Q: What does TASK give for V_O defect in the interface region of SiO2 on Si(111) (at a depth of 2.5 Å in amorphous SiO2 from interface 2, 2-fold coordinated by Si) (remark: one site in one model; one charge is only metastable; the same calculation in HSE06 missed its lab check)?
A: The (+2/0) charge transition level above the Si VBM is -1.32 eV.

Q: What does HSE06 give for an O vacancy near an interface of the Hf0.5Zr0.5O2/SiO2/Si(001) stack (1.8 Å into the amorphous Hf0.5Zr0.5O2 from interface 3, the second interface of SiO2 with Hf0.5Zr0.5O2, at a site bonded to 1 Hf + 1 Si) (remark: one site in one model; one charge is only metastable; not converged with the cell's size; this method missed its lab check)?
A: The (+1/0) charge transition level above the Si VBM is -1.80 eV, the CTL (+1/0) depth below the Si CBM is 2.92 eV, the E(+1/0) − E_V, with E_V of amorphous Hf0.5Zr0.5O2 is 1.47 eV, the (+1/0) charge transition level below the CBM of amorphous Hf0.5Zr0.5O2 is 3.84 eV, the E(+1/0) − E_V, with E_V of amorphous SiO2 is 2.06 eV and the (+1/0) charge transition level below the CBM of amorphous SiO2 is 5.41 eV.